Computed values

Crystal & Case & Theory & Remark & Result \\
\hline
reaction Cu(P(CH3)3)(acac)* → Cu(CH3C(O)CHC(CH2)O)(P(CH3)3)* + H* on Al-terminated θ-CuAl2(001) & acac: acetylacetonate & harmonic transition-state theory on rev-vdW-DF2 & this method missed its lab check on barriers; a bond is so stretched that an adsorbate may be little more than its pieces; a reactant or product has no intact minimum & log10 of the forward rate constant in s⁻¹ at 200 °C -3.6; log10 of the forward rate constant in s⁻¹ at 300 °C -0.7; log10 of the forward rate constant in s⁻¹ at 400 °C 1.4 \\
free pair of neutral krypton and lutetium atoms & lowest state found, V(r)/(Z_1Z_2e²/4πε_0r) & scalar-relativistic r2SCAN & not checked against measurements & screening function of the repulsive pair potential at 0.8 Å 0.0115; screening function of the repulsive pair potential at 0.9 Å 0.00812; screening function of the repulsive pair potential at 1 Å 0.00578; screening function of the repulsive pair potential at 1.1 Å 0.00419; screening function of the repulsive pair potential at 1.2 Å 0.00306; screening function of the repulsive pair potential at 1.3 Å 0.00226 \\